compound  symmetry  theory  CIE L*  CIE a*  CIE 1976 b* coordinate  CIELAB chroma
Bi$_{4}$Ba$_{3}$Li$_{4}$  Immm  r²SCAN+rVV10  69  -2  -6  6
EuP2Sn2  R-3m, #166  r²SCAN+rVV10  72  0.00  -5  5
Al$_{4}$Pt$_{3}$MgCa$_{2}$  P-4m2  r²SCAN  87  -1  11  11
Ru$_{6}$Ta$_{5}$Zr  P2/m  r²SCAN  78  1  -2  2
Ag$_{2}$RuY$_{3}$  P4/mmm  r²SCAN  76  -4  12  12
Ir$_{5}$Y$_{2}$GeB$_{2}$  P4/mbm  r²SCAN  75  -1  0.00  1
Ag$_{3}$GeS$_{4}$  I-42m  r²SCAN  46  -7  -10  12
PtMn  P4/mmm  r²SCAN  85  -1  1  2